DFT results

| Formula | Case | Theory | Al-Br distance (bond that the reaction forms) [Å] | Al-Br Mayer bond order (bond that the reaction forms) |
|---|---|---|---|---|
| the transition state of the gas-phase ligand exchange TaBr5 + Al(N(CH3)2)3 → Ta(N(CH3)2)Br4 + Al(N(CH3)2)2Br | singlet path, step 2 of 2 | ωB97X-D3(BJ) | 2.37 | 0.69 |